- LiBaCuSnS4 (I-4), face: (0 0 1): r²SCAN+rVV10 (remark: with most of the surface rearranged) A({001})/A_total from the Wulff construction 15 %
- tetragonal Al2Pd5Y (I4/mmm, No. 139), face: (0 0 1): r²SCAN A({001})/A_total from the Wulff construction 7 %
- tetragonal Ti4N5 (I4/m, No. 87): r²SCAN A({001})/A_total from the Wulff construction 28 %
- tetragonal Ag2SrSiS4 (I-42m, No. 121), face: (0 0 1): r²SCAN+rVV10 A({001})/A_total from the Wulff construction 17 %
- tetragonal Ga3Pt4K (P4/mmm, No. 123), face: (0 0 1): r²SCAN+rVV10 (remark: with most of the surface rearranged) A({001})/A_total from the Wulff construction 35 %
- tetragonal Bi2Pd5Y (I4/mmm, No. 139), face: (0 0 1): r²SCAN A({001})/A_total from the Wulff construction 78 %
- tetragonal UCa4ON4 (I4/m, No. 87), face: (0 0 1): r²SCAN A({001})/A_total from the Wulff construction 40 %
- tetragonal Cu3SiSe4 (I-42m, No. 121): r²SCAN+rVV10 A({001})/A_total from the Wulff construction 9 %
- tetragonal RuLi4H6 (P4/mnc, No. 128), face: (0 0 1): r²SCAN+rVV10 A({001})/A_total from the Wulff construction 0.0 %
- tetragonal ZnHg2MgS4 (I-42m, No. 121), face: (0 0 1): r²SCAN+rVV10 A({001})/A_total from the Wulff construction 20 %
- BaRu2P2 (I4/mmm), face: (0 0 1): r²SCAN A({001})/A_total from the Wulff construction 32 %